wurtzite AlN (space group P63mc), B on Al's site, charge 0, C3v symmetry, atom: the defect's B, with 4 N as neighbours
functional: HSE06 at r2SCAN's lattice
largest wavenumber from the one-atom partial Hessian (rest of the lattice frozen): 659 cm⁻¹

monoclinic hafnium zirconium oxide (HfZrO4) (space group Pc), H–Al defect pair (H_i–Al_Hf), polar orthorhombic phase, Hf and Zr in alternate (001) planes, charge -2, C1 symmetry, atom: the defect's H, with 1 Zr, 5 O and 2 Hf as neighbours
functional: r2SCAN
largest wavenumber from the one-atom partial Hessian (rest of the lattice frozen): 1534 cm⁻¹
middle principal Einstein frequency of the atom with the rest of the lattice held fixed: 1141 cm⁻¹
Einstein wavenumber along the softest principal axis (all other atoms fixed): 1059 cm⁻¹